First-principles data

With PBEsol, we obtain for C diffusion along the coincidence interface of Ru(0001) with Ta-terminated WC-type TaN(0001) (16:13 surface unit cells, twist angle 13.9°, in-plane strain in TaN of 2.2% and 2.2%) (remark: the same calculation in r2SCAN missed its lab check; an idealized interface) a relative energy of interstitial C, referenced to the most stable C state there of 0.00 eV.